Computed values

| formula | symmetry | experiment | method | result |
|---|---|---|---|---|
| trigonal As2 Ni1 O6 | P-31m | - | r²SCAN | density 5.79 g/cm³; energy above competing phases -47 meV/atom; cohesive energy 4.36 eV/atom |
| CaPt2AlSi | P4/nmm | - | r²SCAN | density 9.01 g/cm³; energy above competing phases 1 meV/atom; cohesive energy 5.42 eV/atom; states at Fermi level 0.52 per eV per atom |
| monoclinic As2 Ca1 Hf1 O8 | C2/m | - | r²SCAN+rVV10 | density 5.01 g/cm³; energy above competing phases 53 meV/atom; cohesive energy 5.56 eV/atom |
| hexagonal Mg1 N1 Sc2 | P63/mmc | - | r²SCAN | density 2.99 g/cm³; energy above competing phases 48 meV/atom; cohesive energy 4.71 eV/atom; states at Fermi level 0.51 per eV per atom |
| Mg3Au2In | P-3m1 | - | r²SCAN | density 8.51 g/cm³; energy above competing phases 34 meV/atom; cohesive energy 2.85 eV/atom; states at Fermi level 0.25 per eV per atom |
| chalcopyrite lithium indium telluride | - | density 4.87 g/cm³ (tetragonal) | r²SCAN | density 4.69 g/cm³; energy above competing phases -39 meV/atom; cohesive energy 2.91 eV/atom |
| Bi2Te3-type In2Te3 | R-3m | In2Te3 (sphalerite, F-43m): density 5.8 g/cm³ (high-temperature form) | rev-vdW-DF2 | density 6.61 g/cm³; energy above competing phases 24 meV/atom; states at Fermi level 0.25 per eV per atom |
| alpha-Ga4GeO8 | - | - | r²SCAN | density 5.61 g/cm³; energy above competing phases 1 meV/atom; cohesive energy 4.90 eV/atom |
| orthorhombic Li1 Mn1 Ni1 O4 | Imma | - | r²SCAN | density 4.62 g/cm³; energy above competing phases 10 meV/atom; cohesive energy 4.78 eV/atom |
| monoclinic C2 Hf3 O1 | C2/m | - | r²SCAN | density 12.94 g/cm³; energy above competing phases 46 meV/atom; cohesive energy 7.86 eV/atom; states at Fermi level 0.24 per eV per atom |
| tetragonal gallium vanadate | I-4 | - | r²SCAN | density 2.64 g/cm³; energy above competing phases 40 meV/atom; cohesive energy 5.41 eV/atom |
| orthorhombic K1 Na2 P1 | Pmmn | - | r²SCAN+rVV10 | density 1.76 g/cm³; energy above competing phases 28 meV/atom; cohesive energy 2.11 eV/atom |